DFT results

compound; symmetry; system; theory; remark; result
wurtzstannite Cu₂ZnSiSe₄; -; -; DFT-PBEsol; -; volume 20.7 Å³/atom
BaPdInGa; R3m; -; PET-MAD-S 1.6 (machine-learned potential); -; lowest optical phonon at the zone centre (negative if imaginary) 72.38 cm⁻¹
CoPdAgIn; Pmmm; -; DFT-r2SCAN; -; longest distance from Ag to its first shell of neighbours 2.876 Å
AgAuCuNbTe4; P222; -; DFT-HSE06; -; lowest optical phonon at the zone centre (negative if imaginary) 40.33 cm⁻¹
MnFe₂Ni; R3̄m; -; BEEF-vdW; -; formation energy 0.13 eV/atom
TiV₂Mo₉; Immm; -; PET-MAD-S 1.6 (machine-learned potential); -; volume 15.3 Å³/atom
Cu₄MnSe₄; I4̄2m; pressure: 8 GPa; N12; -; magnetic moment 0.33 μB/atom
SnSi7C8; F-43m; -; GFN1-xTB (tight binding); doubtful; hole mass (harmonic mean over directions) 0.842 m_e
TaCuRhZn; I4̄m2; -; DFT (LDA); doubtful: it relaxed to a cell whose proportions differ from the given one's by over 8%; volume 13.7 Å³/atom
NiAs-type MgTe; P63/mmc; +1.5% biaxial strain in the (0001) plane, other dimensions held; DFT-r2SCAN; -; "lowest optical phonon at the zone centre (negative if imaginary) 89.22 cm⁻¹; mean electronic relative permittivity 7.598; long-wavelength refractive index (mean over directions) 2.756; birefringence (extraordinary less ordinary index) -0.001"
SrCu₂In₂; I4/mmm; lattice parameters set to SrIr₂In₂ values; DFT-r2SCAN; -; resistivity times mean free path, ρλ (along c) 16.21 10⁻¹⁶ Ω m²
ordered Ge₀.₅Si₃.₅C; R3m; pressure: 2 GPa; DFT-r2SCAN; -; calculated band gap 0.00 eV
Ra₂AsI; R3̄m; -; DFT-r2SCAN; -; formation energy -1.69 eV/atom
RuRh₄Al₅; P4/mmm; -; DFT (LDA); -; volume 12.9 Å³/atom
InSbV2O8; P2; -; DFT-r2SCAN; -; electron effective mass 1.78 m_e
Ge₂Sn₃S₄Se₆; P3m1; -; PET-OMat-S+D3(BJ) (machine-learned potential); -; bulk modulus 35 GPa
Ga₅AlN₄As₂; P3m1; -; DFT-r2SCAN; -; volume 14.5 Å³/atom
MgCd₂Zn₄O₇; Cm; -; PBE0; -; volume 10.7 Å³/atom
CdAg₅; P4/mmm; -; DFT-r2SCAN; -; "density of states within about 0.2 eV of the Fermi level 0.265 states/eV per atom; Drude plasma energy (mean over directions) 8.706 eV; Drude plasma energy (in the basal plane) 8.752 eV; Drude plasma energy (along c) 8.613 eV; resistivity times mean free path, ρλ (mean over directions) 9.055 10⁻¹⁶ Ω m²; resistivity times mean free path, ρλ (in the basal plane) 8.705 10⁻¹⁶ Ω m²"
LaPdCu₂; R3m; -; PET-OMat-S (machine-learned potential); without LO-TO splitting; highest zone-center phonon 208 cm-1
B2AsBi; P-4m2; -; DFT-PBEsol; -; "shear modulus (Hill average) 86.56 GPa; Young's modulus (Hill average) 204.4 GPa; elastic constant C11 237.3 GPa; elastic constant C12 21.21 GPa; elastic constant C13 60.61 GPa"
LaRuBN; P4/nmm; -; r2SCAN+rVV10; -; formation energy -1.06 eV/atom
BaLaZn₂Si₂; P3̄m1; +2% (0001) biaxial strain, out-of-plane dimension fixed; DFT-r2SCAN; -; "mean distance to the nearest neighbour 2.819 Å; shortest distance from La to its first shell of neighbours 3.267 Å; longest distance from La to its first shell of neighbours 3.291 Å"
In₄Bi; P3̄m1; -; PET-OMat-S (machine-learned potential); -; volume 28.9 Å³/atom